Calculated properties

CsCeS2 (R-3m), Cl substituting for S, 1 in 14 by DFT (PBEsol) => a-axis length 4.171 Å, c-axis lattice parameter 23.85 Å, average distance from the impurity site to the 3 nearest atoms 2.978 Å, relative change in volume per atom -0.253 %
tetragonal intermetallic CoSn2 (I4/mcm) by r2SCAN meta-GGA => a-axis length 6.311 Å, c-axis lattice parameter 5.427 Å, density ρ 9.107 g/cm^3, mean NN distance 2.714 Å, closest atom–atom distance 2.714 Å [expt.: a = 6.36, c = 5.45 Å (CuAl2 type, X-ray diffraction)]
hexagonal intermetallic Sc3CoIn (P6_3/mmc), iron on the cobalt site, 1 out of 6 by r2SCAN meta-GGA => a-axis length 6.881 Å, c-axis lattice parameter 5.104 Å, average distance from the impurity site to the 8 nearest atoms 2.485 Å, relative change in volume per atom 0.014 %
HfGa2-type TiAl2 by r2SCAN meta-GGA => a-axis length 3.948 Å, c-axis lattice parameter 24.17 Å [expt.: a = 3.971 Å (η, HfGa2 type)]